{"formula": "hexagonal ErPdTl", "sg": "P-62m, No. 189", "xc": "r²SCAN", "principal EFG component Vzz at the Tl site [×10²¹ V/m²]": -20.5, "η of the EFG at Tl": 0.58}
{"formula": "Ca2TiRuO6", "sg": "P21/c", "xc": "r²SCAN", "principal EFG component Vzz at the Ca site [×10²¹ V/m²]": -1.97, "η of the EFG at Ca": 0.47, "Ca NQCC (absolute value) [MHz]": 1.95, "highest NQR transition frequency for Ca [MHz]": 0.407, "principal EFG component Vzz at the Ti site [×10²¹ V/m²]": -0.69, "η of the EFG at Ti": 0.68}
{"formula": "hexagonal Sc5Si3", "sg": "P6_3/mcm, No. 193", "xc": "r²SCAN", "principal EFG component Vzz at the Si site [×10²¹ V/m²]": 3.27, "η of the EFG at Si": 0.07}
{"formula": "tetragonal LiV4Ru5", "sg": "P4/mmm, No. 123", "xc": "r²SCAN", "principal EFG component Vzz at the Li site [×10²¹ V/m²]": 0.05, "η of the EFG at Li": 0.00, "Li NQCC (absolute value) [MHz]": 0.046, "highest NQR transition frequency for Li [MHz]": 0.023}
{"formula": "trigonal Co2AlSi2", "sg": "P-3m1, No. 164", "xc": "r²SCAN", "principal EFG component Vzz at the Co site [×10²¹ V/m²]": 0.81, "η of the EFG at Co": 0.00, "Co NQCC (absolute value) [MHz]": 8.19, "highest NQR transition frequency for Co [MHz]": 1.75, "principal EFG component Vzz at the Al site [×10²¹ V/m²]": 4.17, "η of the EFG at Al": 0.00}
{"formula": "Tl8S3I2", "sg": "C2/m", "xc": "r2SCAN+rVV10", "principal EFG component Vzz at the I site [×10²¹ V/m²]": 14.8, "η of the EFG at I": 0.32, "I NQCC (absolute value) [MHz]": 247, "highest NQR transition frequency for I [MHz]": 72.6}
{"formula": "cubic Ga8SbAs7", "sg": "F-43m, No. 216", "xc": "r²SCAN", "principal EFG component Vzz at the Sb site [×10²¹ V/m²]": 0.00}
{"formula": "orthorhombic CaCuScTe2S", "sg": "Cmcm, No. 63", "xc": "r²SCAN", "principal EFG component Vzz at the Ca site [×10²¹ V/m²]": -0.26, "η of the EFG at Ca": 0.03, "Ca NQCC (absolute value) [MHz]": 0.258, "highest NQR transition frequency for Ca [MHz]": 0.055, "principal EFG component Vzz at the Cu site [×10²¹ V/m²]": -1.32, "η of the EFG at Cu": 0.27}